Computed values

We ran RPBE//rev-vdW-DF2 on the reaction Rh(hfac)(CO)2(g) + 1/2 BH3(g) → Rh(s) + 1/2 BH2OC(CF3)(CHC(CF3)(O))(g) + 1/2 Hhfac(g) + 2 CO(g) (Hhfac: hexafluoroacetylacetone (enol), hfac: hexafluoroacetylacetonate) (remark: this method missed its lab check, putting depositions too far uphill) and found that its ΔE_elec of reaction is 0.58 eV, its Gibbs free energy of reaction at 200 °C and 1 bar partial pressure of each gas is -0.50 eV, its Gibbs free energy of reaction at 300 °C and 1 bar partial pressure of each gas is -0.72 eV and its Gibbs free energy of reaction at 400 °C and 1 bar partial pressure of each gas is -0.93 eV. When a vacancy of Hf next to a vacancy of O in monoclinic HfO2 (space group P21/c) (charge -3, spin 1/2, on the O site with 3 Hf at a mean 2.08 Å, about C1 symmetry, nucleus: O with 4 Hf at 2.12 to 2.26 Å, 4.88 Å from the atom with the most spin) is calculated with r2SCAN on HSE06 geometries, the net unpaired spin inside the atomic Voronoi polyhedron is 0.010 electrons. When the SiH3Cl(a) → SiH3(a) + Cl(a) step on the C49-TiSi2(021) slab terminated by Si (bulk cell with a < c < b) is calculated with RPBE//rev-vdW-DF2 (remark: further bonds break past the saddle; the reactant is unbound in this method, so this means little), the activation barrier relative to the adsorbed reactant is 0.17 eV. When the Fe_Hf defect in ordered Hf0.5Zr0.5O2 (space group #7) (polar orthorhombic phase, Hf and Zr in alternate (001) planes, charge 0, spin 3, about C1 symmetry, nucleus: O with 1 Fe at 2.09 Å, 1 Hf at 2.31 Å and 1 Zr at 2.32 Å, 2.09 Å from the atom with the most spin) is calculated with HSE06 (remark: a lower, rearranged state exists), the principal component of A(¹⁷O) with the smallest absolute value is 1.26 MHz, the intermediate-magnitude principal value of the ¹⁷O hyperfine tensor is 6.89 MHz, the principal component of A(¹⁷O) with the largest absolute value is -54.3 MHz and the core-polarisation term of the isotropic ¹⁷O HFCC is 19.3 MHz. When the gas-phase dissociative ionization e⁻ + AlMe3(C2H4) → AlMe3⁺ + C2H4 + 2 e⁻ is calculated with CCSD(T)//ωB97X-D3(BJ) (remark: not checked against measurements), the Eth (thermochemical, 0 K) is 9.26 eV. When interstitial Ni in zinc-blende BP (space group F-43m) (with the pure elements as reservoirs) is calculated with HSE06 (remark: a lower state may be missing; a hybrid suits this metal reservoir poorly; not checked against measurements), the defect formation energy with EF halfway between the VBM and CBM is 2.67 eV, the energetically most favorable charge state, Fermi level halfway between VBM and CBM is 0.00 e, the formation energy E_f of the defect with charge +1 for a Fermi level at the top of the valence band is 2.43 eV and the formation energy E_f of the defect with charge 0 for a Fermi level at the top of the valence band is 2.67 eV. We ran rev-vdW-DF2 on solid In(C17H32N3)(Me)2 (C17H32N3 has SMILES CCN(CC)C(=NC1CCCCC1)[N-]C1CCCCC1) (molecular crystal, SG C2/c, 2 f.u./primitive cell, hypothetical packing modeled on the Al analog) (remark: the real compound may be bridged, and far less volatile) and found that its mean In-N bond length is 2.235 Å, its mean In-C bond length is 2.173 Å, its shortest intermolecular d(H···H) is 2.10 Å, its shortest intermolecular d(C···H) is 2.84 Å and its shortest intermolecular d(C···C) is 3.50 Å. When SiCl4 on α-quartz SiO2(0001) with 9.7 geminal silanols per nm² (molecular adsorption, coverage 0.70 nm⁻²) is calculated with ωB97M-V//r2SCAN+rVV10 (remark: the same calculation in r2SCAN+rVV10 missed its lab check), the energy of adsorption, negative when adsorption is favorable is -0.40 eV. When the reaction SiH3(nBu) → SiH2(nBu)* + H* (SiH3(nBu) = butylsilane) on a-Al2O3 (7.2 OH/nm²) (in-plane cell area 1.11 nm², pressure of the gas 10 Pa) is calculated with transition-state theory on rev-vdW-DF2//r2SCAN+rVV10 (remark: this method missed its lab check on sticking probabilities; includes a surface proton's move; one patch of a glass that a learned potential made; the product can fall back, so it assumes a further step that takes 1 s; the product is barely a minimum; the slab has a lower form; with estimated vibrations), the log₁₀ of the net reaction rate per surface site (s⁻¹) at 150 °C, side reactions ignored is -18.8, the log₁₀ of the net reaction rate per surface site (s⁻¹) at 250 °C, side reactions ignored is -18.2, the log₁₀ of the net reaction rate per surface site (s⁻¹) at 350 °C, side reactions ignored is -17.8 and the log₁₀ of the net reaction rate per surface site (s⁻¹) at 450 °C, side reactions ignored is -17.5. When the reaction Ru(chd)(CO)3* → Ru(chd)(CO)2* + CO* on Ru/Si-terminated CsCl-type RuSi(110) precovered with 12.9 Si per nm² (1.7 nm² cell, chd: 1,3-cyclohexadiene) is calculated with RPBE//rev-vdW-DF2, the apparent activation energy relative to the gas-phase reactant is 2.04 eV. When Mo2Hf (space group #227) (geometry optimized at the r²SCAN level) is calculated with LAK, the ρλ at constant λ is 12.4 ×10⁻¹⁶ Ω m². When Al/Pd-terminated B20 PdAl(210) with a flat, clean surface (terminated with the top layer 0.21 Å above the next (Al/Pd) layer, (1×1) surface cell) is calculated with PBEsol + Boltzmann transport (remark: the same calculation in r2SCAN missed its lab check on pure metals; leaves out conduction by topological surface states), the complement of the specularity parameter, 1 - p (0 for specular scattering) is 0.624, the one surface's contribution to (ρ − ρ0)d in a thick film, averaged over all current directions is 21.70 μΩ cm nm, the (ρ_film − ρ0)·t/2 for a thick film with two identical surfaces, j ∥ [001] is 19.21 μΩ cm nm, the (ρ_film − ρ0)·t/2 for a thick film with two identical surfaces, j ∥ [1-20] is 24.23 μΩ cm nm, the fraction of drift momentum lost in electron scattering, 1 - p, before relaxation (0 if specular) is 0.627 and the resistivity size-effect coefficient per surface, Δρ × t, thick-film limit, diffuse limit (p = 0) is 34.80 μΩ cm nm. We ran ωB97M(2)//PBE0-D3(BJ) on the gas-phase reaction Fe(CO)4(N2) → Fe(CO)4 + N2 (remark: this method missed its lab check; far from the other functionals; a ground state's spin is unsure) and found that its enthalpy of bond dissociation at 298 K is 133.2 kJ/mol. When Ga in place of one Al atom 4.0 Å below the Al-terminated Al3Ti(110) surface is calculated with rev-vdW-DF2, the Ga z-coordinate relative to the top atoms of the clean slab (positive towards vacuum) is -3.96 Å, the Ga offset from the lattice site is 0.01 Å, the distance from the gallium atom to its nearest titanium neighbor is 2.67 Å, the distance from the gallium atom to its nearest aluminum neighbor is 2.87 Å, the Ga Bader charge is -0.84 e and the max. host atom displacement is 0.03 Å. We ran r2SCAN+rVV10 on adsorbed CF2 on the NH-terminated TiN(111) surface, with NH groups occupying all of the next N positions (molecular adsorption, coverage 1.08 nm⁻²) (remark: an idealized termination; at best metastable, as a reacted form is lower in r2SCAN+rVV10) and found that its Bader charge on the adsorbate (net, positive for electron loss) is -0.10 e and its adsorption-induced work function change is 0.84 eV. When the reaction HI* → H* + I* on Cu(111) is calculated with harmonic transition-state theory on r2SCAN+rVV10//rev-vdW-DF2 (remark: the same calculation in rev-vdW-DF2 missed its lab check on barriers; the path may rise further; only an estimate, as no saddle converged), the base-10 logarithm of the forward reaction rate constant in s⁻¹ at 200 °C is 12.3, the base-10 logarithm of the forward reaction rate constant in s⁻¹ at 300 °C is 12.3, the base-10 logarithm of the forward reaction rate constant in s⁻¹ at 400 °C is 12.3, the lg(k_rev/s⁻¹) at 300 °C, site-normalised, unit coverages is -3.1 and the log10 of the reactive sticking probability at 300 °C is 0.0. We ran rev-vdW-DF2 on MoOCl4 adsorbed on the clean Co(0001) surface (coverage 1.19 per nm², reacted: split into MoOCl2 (on Co) and 2 × Cl (on Co), 2 Mo-Cl bonds opened) (remark: the same calculation in r2SCAN+rVV10 missed its lab check; other products may be lower) and found that its reactive chemisorption energy, gas-phase reference (negative = exothermic) is -4.34 eV. When V_Ga in GaInZnO4 (space group #160) (ordered approximant, net defect charge -3 e) is calculated with HSE06 (remark: its small supercell probably lowers the symmetry; a lower structure may have been missed; this charge state may not be the stable one), the distance of the 3 nearest-neighbour O atoms from the vacant lattice site is 2.09 Å, the distance of the 4th nearest oxygen atom from the vacant lattice site is 2.10 Å and the distance of the 5th nearest oxygen atom from the vacant lattice site is 2.69 Å. When a pair of neutral Cr and Bi atoms in vacuum (lowest electronic state found, relative to the separated-atom limit) is calculated with scalar-relativistic MP2 (remark: not checked against measurements), the interatomic potential at 1 Å is 199.0 eV. When gaseous Rh(CO)2(NO) (name: dicarbonyl(nitrosyl)rhodium) is calculated with PBE0-D3(BJ)//ωB97X-D3(BJ) (remark: not checked against measurements), the VIE is 8.74 eV, the AIE is 8.17 eV, the vertical first electron affinity is 1.70 eV, the adiabatic EA is 2.01 eV and the anion vertical electron detachment energy (VEDE) is 2.27 eV. When gaseous LiMe (name: methyllithium) is calculated with ωB97X-D3(BJ), the Hirshfeld partial charge on lithium is 0.56 e and the Hirshfeld charge of the methyl ligand is -0.56 e. We ran HSE06-D3(BJ)//r2SCAN+rVV10 on the reaction SiH2Cl* → SiH2* + Cl* (decomposition of an adsorbed fragment; the group's Cl moves to a surface Ge atom that is three or more bonds from its site, and its Si atom bonds to a surface Ge atom that is two bonds from its site) at the two atoms of one dimer (Ge-SiH2Cl and Ge-Cl) on otherwise unpassivated Si(001)-(2×1) with Ge in the topmost layer (2.36 nm² supercell) (remark: not checked against measurements) and found that its reaction energy to the product at the most stable site found is -0.03 eV. We ran r2SCAN ΔSCF on HSE06 geometries on an O atom (bonded to 3 Hf at 2.06 to 2.12 Å; 1.5 Å from the defect's centre; 5.9 Å into the amorphous HfO2 from the interface) at interstitial H (charge +1; 4.7 Å into the amorphous HfO2 from the interface) in a stack of a-HfO2 on a-Al2O3 (remark: atoms' shifts narrowly missed their lab check; one small model of the interface) and found that its ΔEB(O 1s) relative to the same atom in the defect-free system is 0.46 eV. We ran ωB97M-V//ωB97X-D3(BJ) on ReF3⁻ formation by electron attachment to gas-phase ReF4 with loss of a neutral fluorine atom (remark: not checked against measurements) and found that its Eth (thermochemical, 0 K) is 2.68 eV.